Compound  Space group  System  Functional  RMS atomic displacement from lattice sites [Å]  Maximum principal strain across cells, referenced to the volume-matched perfect crystal, with an uncertainty of up to 2 percentage points [%]
scandium trialuminide  Pm-3m, cubic  Ti randomly substituted for Sc, 2.9 per 100 lattice sites, or 12% of the Sc sites  PBEsol  0.03  0.1
RuAl  Pm-3m  randomly placed Pt atoms on Ru sites, 11.8 per 100 lattice sites, or 24% of the Ru sites  PBEsol  0.06  0.2